Simulation summary

crystal	space group	case	theory	result	experiment
trigonal ZrSn2S4Se2	P3m1	-	PBE+D3(BJ)	volume per atom 23.1 A^3/atom	-
W3MoO12	I4mm	+1.5% biaxial strain in the (100) plane	PET-OMat-S (machine-learned potential)	volume per atom 14.7 A^3/atom	-
tetragonal CePd2Ge2	I4/mmm	at 8 GPa	r²SCAN	computed energy band gap 0.00 eV	-
cubic NiTl4	Im-3m	at 2 GPa	GGA-PBEsol	computed energy band gap 0.00 eV	-
trigonal PtOSe	P3m1	-	rev-vdW-DF2	mass density 10.65 g/cm^3; mean nearest-neighbour distance 2.297 Å; a-axis lattice constant 3.475 Å; c-axis lattice parameter 4.327 Å; mean distance between the selenium site and the 6 closest atoms 2.619 Å	-
Hf2Zr3VN6	C2	+3% uniaxial strain along [010], other dimensions held	r²SCAN	D(E) averaged from about 0.4 eV below to about 0.4 eV above E_F 0.359 states/eV per atom; energy relative to the unstrained structure 13.03 meV/atom; axial stress under uniaxial loading (tensile positive) 11.89 GPa	-
YCrO3	R-3c	-1% biaxial strain in the (0001) plane	GGA-PBE	relative change in the (0001) interplanar spacing 0.945 %	-
A15 Cr3Si	-	-	GGA-PBE	E_f -0.34 eV/atom	formation enthalpy -30 kcal/mol (298 K)